DFT results

Compound  Space group  Theory  Calculated energy gap [eV]
SrCa2Sb2  P-3m1  r²SCAN+rVV10  1.49
FrPtS2O8  P-1  r²SCAN  0.54
Cr2PbBaO8  C2/m  HSE06  3.35
CrCuO3  P-1  r²SCAN+U  0.15